## (100)-oriented WCo2Pt surface in I-4m2, tetragonal, 7.3 Å film
PBEsol+DMFT results
largest lasting moment of a d shell in the paramagnet: 1.436 μB
largest instantaneous moment of a d shell: 1.824 μB
mass enhancement of the quasiparticles: 2.458

## (11-20)-oriented Mg6Pd2Cu surface in P-3m1, trigonal, 4.6 Å film
HSE12s results
remark: doubtful: it includes the strain energy of another functional's geometry
surface energy: 0.8 J/m2

## Hg3BiI3 in Pm, monoclinic
PBEsol results
energy of formation: -0.3 eV/atom

## TaMoS4 in Pmma, orthorhombic
r²SCAN+D3(BJ) results
volume: 19 Å³/atom

## Mg4AgIn5, film with its surfaces parallel to the (110) planes, about 9 Å thick, with Sn for the outermost In
LDA results
density of states within about 0.2 eV of the Fermi level: 0.401 states/eV per atom

## Ti6O2N in P42/mnm
MACE-MPA-0 (machine-learned potential) results
energy of formation: -1.7 eV/atom

## MgTm in Pm-3m, cubic
HISS results
density of states within about 0.2 eV of the Fermi level: 3.157 states/eV per atom
spin polarisation near the Fermi level: -80.12 %
largest spin moment on one atom: 1.475 μB

## Tl2HfSe3 in P21/m, (010) surface, 4.0 Å film
HSE06 results
computed band gap: 2.8 eV

## Ba5Au2Ga in I4/mcm, tetragonal, V_Ba⁰ center (8-fold site), 32-atom cell, from the pure elements
BEEF-vdW results
remark: doubtful: it includes the strain energy of another functional's geometry
defect formation energy: 1.0 eV

## La2AgIn3 in P3m1, trigonal, V_La⁰ center (site 2 of 2), 36-atom cell, from the pure elements
HSE06 results
remark: doubtful: it includes the strain energy of another functional's geometry
defect formation energy: 3.2 eV

## WMoS2Se2, N_S center (next to 2 Mo and 1 W) in a sheet, 1 in 12
HSE06 results
substitution energy: 2.2 eV

## SrAl, film with its surfaces parallel to the (10-10) planes, about 12 Å thick
PBEsol results
lattice constant a: 4.466 Å
lattice constant b: 16.57 Å
mean distance to the nearest neighbour: 2.946 Å
height between the outermost atoms: 10.23 Å

## SrScAs in P4/nmm
PBEsol results
density of states within about 0.4 eV of the Fermi level: 0.943 states/eV per atom

## Ta5W6Mo in Immm
EAM (force field) results
volume: 17 Å³/atom

## SnPb5SeTe2S3 in Pm
HSE06 results
computed band gap: 0.7 eV

## MgZnSiO4 in Imma
AM05 results
mean electron mass: 0.34 m_e

## Hf3SnSe6Te2, As substituting for Te (next to 3 Hf) in a sheet, 1 in 6
HSE06 results
remark: doubtful
work function: 6.0 eV

## SrHfV2O8 in P-3m1, trigonal, v_O⁰ center (1-fold site), 36-atom cell
MS-B86bl results
net spin moment of the cell: 0.000 μB
largest spin moment on one atom: 0.000 μB

## MgYRh2Sn2 in C2/m, monoclinic
PBEsol results
computed band gap: 0.0 eV

## Mn8N in Fm-3m, cubic
r²SCAN results
remark: doubtful
density of states within about 0.2 eV of the Fermi level: 0.685 states/eV per atom
spin polarisation near the Fermi level: -41.30 %
largest spin moment on one atom: 3.323 μB

## (010)-oriented K2SrCd2O4 surface in C2/m, monoclinic, 3.7 Å film
HSE06 results
electron affinity: 1.3 eV

## (110)-oriented B2 neptunium monotelluride surface, 10.4 Å film
PBEsol results
mean distance to the nearest neighbour: 3.156 Å
distance between the film's outermost nuclei: 8.198 Å
shortest distance between two atoms: 3.095 Å

## Ti8O15 in P-1, F substituting for O (site 14 of 15), 1 in 30
r²SCAN results
lattice constant a: 5.545 Å
lattice constant b: 7.125 Å
lattice constant c: 13.41 Å
mean distance from the doped site to its 3 nearest neighbours: 2.141 Å
change in volume per atom: 0.625 %

## Ti2NbAl5 in I4/mmm, tetragonal
PET-OMat-S (machine-learned potential) results
elastic constant C44: 98.60 GPa
Poisson's ratio (Hill average): 0.251
longitudinal speed of sound in a polycrystal: 7.134 km/s
transverse speed of sound in a polycrystal: 4.112 km/s
elastic Debye temperature: 538.3 K